[PET-OMAD-S (machine-learned potential)] Lu3Pd4 (space group R-3), neutral Pd vacancy (site 3 of 3), 28-atom cell, Lu-rich: formation energy = 0.0 eV
[HSE] Ge2 Pd1 Sr1 Zn1 (space group I-4m2, tetragonal), neutral interstitial He, 25-atom cell, from the pure elements (remark: doubtful: it includes the strain energy of another functional's geometry): formation energy = 1.7 eV